First-principles data

When Sc replacing Si complexed with the C self-interstitial in 4H-SiC (k configuration on the Si sublattice, M(q = +3) = 0 μ_B, M(q = +2) = 1 μ_B) is calculated with DD-r2SCAN (remark: the same atoms are lower as another defect; one charge is never the lowest (negative U); an unsure charge correction; such values missed their lab check), the full width at half maximum of the emission band at 0 K for electron capture at charge +3 is 0.47 eV.